DFT results

## third transition state in the aqueous cleavage of the Si-N bond of Si(NHSiH3)(OH)2-NHSiH3 (a cluster model of silicon nitride) by HF2⁻ with NH4⁺, 3 further explicit waters, etchant at 1 mol/L, its parts already together, associative path; at this point: Si-N breaks
B3LYP-D4/C-PCM results
Si-N distance (bond to the leaving group): 2.325 Å
magnitude of the imaginary frequency: 105 cm-1

## first transition state in the aqueous cleavage of the Si-N bond of Si(NHSiH3)F2-NHSiH3 (a cluster model of silicon nitride) by two HF, 3 further explicit waters, etchant at 1 mol/L, its parts already together, associative path; at this point: Si-F forms and H transfer
B3LYP-D4/C-PCM results
Si-N distance (bond to the leaving group): 1.697 Å
magnitude of the imaginary frequency: 100 cm-1
Si-F distance (forming bond): 2.442 Å
angle between the forming bond and the bond to the leaving group: 79 degrees

## Si(OH)$_2$F-NHSiH$_3$ cluster model of silicon nitride at the third transition state of NH$_3$-mediated Si–N bond hydrolysis in water, 3 further explicit waters, etchant at 1 mol/L, associative path; at this point: Si-N breaks
B3LYP-D4/C-PCM results
Si-N distance (bond to the leaving group): 2.393 Å
magnitude of the imaginary frequency: 173 cm-1

## first intermediate in the aqueous cleavage of the Si-N bond of SiF2-NH in the ring SiF2NH(SiH2NH)3 (a cluster model of silicon nitride) by water (helped by H3PO4), 3 further explicit waters, etchant at 1 mol/L, associative path; at this point: adduct
B3LYP-D4/C-PCM results
Si-N distance (bond to the leaving group): 1.726 Å
Si-O distance (new bond): 1.814 Å
angle between the new bond and the bond to the leaving group: 91 degrees

## fourth transition structure for aqueous hydrolysis of Si-N in Si(NH$_2$)F$_2$-NHSiH$_3$ with help from NH$_3$, as a cluster model of silicon nitride, 3 further explicit waters, etchant at 1 mol/L, associative path; at this point: H transfer
B3LYP-D4/C-PCM results
Si-N distance (bond to the leaving group): 1.828 Å
magnitude of the imaginary frequency: 541 cm-1

## third transition structure along the Si–N scission pathway for the aqueous reaction of OH⁻ with silicon nitride modeled as a SiF$_3$-NHSiF$_3$ cluster, 3 further explicit waters, etchant at 1 mol/L, associative path; at this point: Si-N breaks and 2 H transfers
B3LYP-D4/C-PCM results
Si-N distance (bond to the leaving group): 1.959 Å
magnitude of the imaginary frequency: 378 cm-1

## the first intermediate in the aqueous cleavage of the Si-N bond of SiF3-N(SiH3)2 (a cluster model of silicon nitride) by HF, 6 further explicit waters, etchant at 1 mol/L, associative path; at this point: adduct
B3LYP-D4/C-PCM results
Si-N distance (bond to the leaving group): 1.727 Å

## third transition state in the aqueous cleavage of the Si-N bond of SiF3-NHSi(NH2)3 (a cluster model of silicon nitride) by HF with H3O⁺, 3 further explicit waters, etchant at 1 mol/L, its parts already together, associative path; at this point: Si-O forms
B3LYP-D4/C-PCM results
Si-N distance (bond to the leaving group): 1.955 Å
magnitude of the imaginary frequency: 82 cm-1
Si-O distance (forming bond): 3.042 Å
angle between the forming bond and the bond to the leaving group: 89 degrees

## second TS in aqueous-phase acid hydrolysis of the Si-N linkage of the SiF$_3$-NHSiF$_3$ silicon nitride cluster by H$_3$O⁺, 3 further explicit waters, etchant at 1 mol/L, associative path; at this point: H transfer
B3LYP-D4/C-PCM results
Si-N distance (bond to the leaving group): 1.729 Å
magnitude of the imaginary frequency: 208 cm-1

## the second intermediate in the aqueous cleavage of the Si-N bond of Si(NHSiH3)(NH2)2-NHSiH3 (a cluster model of silicon nitride) by two HF, 3 further explicit waters, etchant at 1 mol/L, its parts already together, associative path; at this point: adduct
B3LYP-D4/C-PCM results
Si-N distance (bond to the leaving group): 1.722 Å
Si-F distance (new bond): 1.725 Å
angle between the new bond and the bond to the leaving group: 90 degrees

## TS2 for Si–N bond cleavage of Si(NHSiH$_3$)$_2$(NH$_2$)–NHSiH$_3$ by H$_3$PO$_4$/H$_3$O⁺ in water, a cluster model of Si₃N₄, 3 further explicit waters, etchant at 1 mol/L, its parts already together, associative path; at this point: H transfer
B3LYP-D4/C-PCM results
Si-N distance (bond to the leaving group): 1.806 Å
magnitude of the imaginary frequency: 680 cm-1

## second intermediate in the aqueous cleavage of the Si-N bond of Si(NH2)(OH)2-N(SiH3)2 (a cluster model of silicon nitride) by HO2⁻ (keeping its O-O bond), 3 further explicit waters, etchant at 1 mol/L, associative path; at this point: adduct
B3LYP-D4/C-PCM results
Si-N distance (bond to the leaving group): 1.834 Å